[optB88-vdW] GeHfO₃, 2D slab: calculated Eg = 3.27 eV